Simulation summary

Compound	Space group	Functional	Mean Te NN distance [angstrom]
In2 P2 S2 Se1 Te5	P1	r2SCAN meta-GGA	2.479